Simulation summary

## Cu$_2$ZnGaTe$_4$ in I$\bar{4}$2m, no. 121
BEEF-vdW results
near-Fermi-level density of states (DOS, window half-width ≈ 0.4 eV): 0.444 states/eV per atom

## Zr6TiC7 in R-3m
DFT-LDA results
near-Fermi-level density of states (DOS, window half-width ≈ 0.4 eV): 0.170 states/eV per atom

## Sc3Zr in C2/m, neutral N interstitial, 32-atom cell
DFT (PBEsol) results
near-Fermi-level density of states (DOS, window half-width ≈ 0.4 eV): 1.410 states/eV per atom

## La8Ge3Se5 in R-3m, Cl substituting for Se (site 1 of 3), 1 in 10
HISS results
near-Fermi-level density of states (DOS, window half-width ≈ 0.4 eV): 0.249 states/eV per atom